Calculated properties

compound	space group	system	theory	remark	surface energy [J/m²]	expt.
rutile titanium dioxide(001) surface	-	8.8 Å film	Buckingham (force field)	-	2.39	TiO2 (rutile, P42/mnm): mean surface energy = 2.2 J/m² (calorimetry)
HgCd3S2Se2(010) surface	Cm	6.5 Å film	PBE	-	0.25	-
β-beryllium oxide(100) surface	-	11.5 Å film	PBEsol	-	1.00	-
ZrAl(11-20) surface	P-6m2	6.1 Å film	EAM (force field)	-	1.31	-
Nb2CN(100) surface	Imm2	4.5 Å film	r2SCAN	doubtful: it includes the strain energy of another functional's geometry	2.92	-
Hf3C2N(001) surface	Immm	19.4 Å film	PBEsol	-	4.25	-
lithium gallium selenide(11-20) surface	R3m	10.1 Å film	MS2	doubtful: it includes the strain energy of another functional's geometry	0.26	-
Zr3C2N(10-10) surface	P-31m	14.6 Å film	PBEsol	-	2.93	-
VRu3Zr3Si2(10-10) surface	P-62m	17.2 Å film	MACE-MPA-0 (machine-learned potential)	-	2.37	-
Ni4GeSi	Pmn21	(010) surface, 10.0 Å film	r2SCAN	doubtful: it includes the strain energy of another functional's geometry	2.03	-
D019 SnTi3(0001) surface	-	9.5 Å film	PET-OMat-S (machine-learned potential)	-	1.35	-
eta-Hf3N2	R-3m	(11-20) surface, 9.6 Å film	r2SCAN	-	2.65	-
ZrGe	Fm-3m	(001) surface, 10.8 Å film	PBE	doubtful: it includes the strain energy of another functional's geometry	0.84	-
TiGeO4	Cmmm	(010) surface, 6.5 Å film	LAK	doubtful: it includes the strain energy of another functional's geometry	0.93	-
WNbSi4(100) surface	C2/m	8.0 Å film	r2SCAN	doubtful: it includes the strain energy of another functional's geometry	2.15	-
CrB-type calcium monosilicide(001) surface	-	11.7 Å film	PBE	-	0.76	-
AlGa2As3(010) surface	Cm	12.1 Å film	PBEsol	-	0.77	-
aluminum niobate(010) surface	Cmmm	9.7 Å film	CHGNet 0.3.0 (machine-learned potential)	-	0.40	-
alpha-cristobalite silica(100) surface	-	5.1 Å film	PBE+D3(BJ)	-	1.04	SiO2 (phase not stated): mean surface energy = 0.287 J/m² (surface free energy in vacuo)
Sn2CGe(11-20) surface	P3m1	3.9 Å film	PBEsol	doubtful: it includes the strain energy of another functional's geometry	0.46	-
GaAlInAs3(110) surface	C222_1	5.5 Å film	r2SCAN	doubtful: it includes the strain energy of another functional's geometry	1.07	-
CuPt-type GaInAs2(11-20) surface	-	8.3 Å film	MACE-MPA-0 (machine-learned potential)	-	0.45	-
CdSrSbF(100) surface	P4/nmm	4.4 Å film	PBEsol	-	0.54	-
In2Cu(010) surface	C2/m	8.6 Å film	PBE	doubtful: it includes the strain energy of another functional's geometry	0.44	-